CoZrTa₃Se₄ (Pbam)
functional: r²SCAN
computed band gap: 0.00 eV

Ta6NbSb (Pm-3)
functional: r²SCAN
mass density: 14.63 g cm⁻³
atomization energy per atom: 7.18 eV atom⁻¹
density of states at the Fermi level: 0.431 per eV per atom